DFT results

At the r2SCAN+rVV10 level, the reaction OH* + Hhfac → hfac* + H2O (Hhfac = hexafluoroacetylacetone (enol)) on OH-terminated amorphous SiO2 (4.1 OH nm⁻²) (1.45 nm² periodic slab model) (remark: one patch of a glass that a learned potential made; the slab has a lower form) shows a r(Si–O) for the bond formed, product structure of 1.65 Å.
According to r2SCAN+rVV10, the reaction O-Si(SiCl3)Cl2* + H2O → O-Si(SiCl3)Cl(OH)* + HCl (co-reactant's ligand exchange; following O-H* + Si2Cl6 → O-Si(SiCl3)Cl2* + HCl; the grafted Si is bonded to one O of the surface; SiCl3 = trichlorosilyl) on amorphous InGaZnO4 with a surface OH concentration of 6.9 per nm² (1.16 nm² simulation cell) (remark: one patch of a glass that a learned potential made) has a d_Si-O (new bond, final state) of 1.65 Å.
According to r2SCAN+rVV10, the etch step (*Si)2(*SiH)Si(OH) + H2O(g) + H2O(g) → (*Si)(*SiH)Si(OH)2 + *SiH + H2O(g) (H2O breaking the Si-Si back bond, with a second H2O as the proton's relay) on one-OH-one-H-per-dimer Si(100)-(2×1) with all OH on the same side of the row (in-plane supercell area: 1.18 nm2) has a bond distance of the new Si–O bond in the final state of 1.65 Å and a bond distance of the new Si–H bond in the final state of 1.49 Å.
According to r2SCAN+rVV10, the etch step (*Ge)2(*GeH)Si(OH) + H2O(g) + H2O(g) → (*Ge)2Si(OH)2 + *GeH2 + H2O(g) (H2O breaking the Si-Ge dimer bond, with a second H2O as the proton's relay) on (100) surface of Si0.5Ge0.5 in the 2×1 reconstruction with one H at each end of every dimer (1.22 nm² slab cell, reaction at the Si with starting bonds of 1.66 Å to O and 2.39, 2.39 and 2.46 Å to Ge, of which the 2.46 Å one is cleaved) (remark: one random arrangement of the alloy) has a bond length d_Si–O in the product for the bond formed in the reaction of 1.64 Å and a bond length d_Ge–H in the product for the bond formed in the reaction of 1.52 Å.